pristine Ru(0001), (1-ethyl-1,4-cyclohexadiene)(ethylbenzene)ruthenium adsorbed, slab cell with a surface area of 1.01 nm² | optB88-vdW//r2SCAN+rVV10 (remark: not checked against measurements; crowded by its periodic images; the adsorbed molecule has a nearly broken bond) | molecular ΔE_ads (negative for binding) -2.79 eV